| Compound | System | Method | Remark | (0/-1) charge transition level above the a-ZrO₂ VBM [eV] | E_c − E(0/-1), amorphous ZrO₂ [eV] | (0/-1) charge transition level above the a-Al₂O₃ VBM [eV] | E_c − E(0/-1), amorphous Al₂O₃ [eV] |
|---|---|---|---|---|---|---|---|
| interstitial O atom in the vicinity of the a-ZrO₂/a-Al₂O₃ interface | 5.3 Å into the amorphous ZrO2 from interface 1, bonded to 3 Zr at charge +2, bonded to 3 Zr at charge -2 | HSE06 | one site in one model; a metastable level; its depth differs with its charge; this method missed its lab check | 2.66 | 2.41 | 2.68 | 2.76 |